{"formula": "amorphous In-Ga-Zn oxide (In:Ga:Zn = 3:1:1)", "case": "98 O atoms, defect-free, quenched sample 8", "xc": "LAK on r²SCAN geometries", "remark": "such values missed their lab check; a learned potential made the glass", "mean size of the quadrupole coupling C_Q of ¹⁷O (over all) [MHz]": 3.31, "mean size of the quadrupole coupling C_Q of ¹⁷O (over the 42 bonded to 3 metals) [MHz]": 4.37, "mean size of the quadrupole coupling C_Q of ¹⁷O (over the 53 bonded to 4 metals) [MHz]": 2.49}